First-principles data

| Compound | Space group | Case | Functional | out-of-plane strain normal to (0001) [%] |
|---|---|---|---|---|
| NbTi3C4 | #166 | under biaxial strain of -2% in the (0001) plane | DFT (LDA) | 1.265 |
| In2GaAs2Sb | P-3m1 | -1.6% biaxial strain in the (0001) plane | DFT-PBE | 1.933 |
| HgZn3S4 | #156 | under biaxial strain of -1.5% in the (0001) plane | DFT-PBE | 0.961 |
| NbTiSe3Te | #156 | under biaxial strain of +1.5% in the (0001) plane | r2SCAN+rVV10 | -0.948 |